Within DFT (PBEsol), MoTc2Ga2Ge4 in I4mm is found to have a cell volume per atom of 14.4 Å3/atom.
rhombohedral TlLu(CO3)2 in R-3 was studied in PBE0, where its cell volume per atom equals 14.9 Å3/atom.